With DFT-r2SCAN, we obtain for Mg5S3SeTe (Imm2) a volume of 25 Å³/atom.